DFT-PBEsol predicts that tetragonal SrCu2O2 (I41/amd) ((110)-plane biaxial strain: +1.5%) has an elastic strain energy of 2.699 meV/atom. DFT-HSE06 predicts that orthorhombic Hg2MgZnSe4 (Aem2) has a crystal density of 6.213 g/cc, an avg. NN distance rNN of 2.537 Å, an a-axis length of 8.472 Å, a unit-cell edge length b of 8.501 Å and a unit-cell parameter c of 11.97 Å.